We ran rev-vdW-DF2 on ZrS2 in P63mc (+2.4% uniaxial strain along [0001]) and found that its computed smallest valence-to-conduction band gap at the same k-point is 1.598 eV.